DFT results

Task: estimate the ωB97M-V//ωB97X-D3(BJ) result for the gas-phase dissociation ZnH(hmds) → Zn(hmds) + H (hmds: bis(trimethylsilyl)amido) (remark: not checked against measurements).
Answer: ΔE_diss(0 K) 3.52 eV

Task: estimate the PBE0-D3(BJ)//ωB97X-D3(BJ) result for the gas-phase dissociation nBuNH2 → nPr + CH2NH2 (parent molecule: butylamine) (remark: not checked against measurements).
Answer: ΔE_diss(0 K) 3.28 eV

Q: What does B2GP-PLYP-D3(BJ)//ωB97X-D3(BJ) give for the gas-phase dissociation SiF2(NEt2) → SiF(NEt2) + F (remark: not checked against measurements)?
A: The ΔE_diss(0 K) is 4.50 eV.

Q: What does CCSD(T)//ωB97X-D3(BJ) give for SnCl₂(OH₂)(g) dissociating to SnCl₂(g) and H₂O(g) (remark: not checked against measurements)?
A: The ΔE_diss(0 K) is 0.62 eV.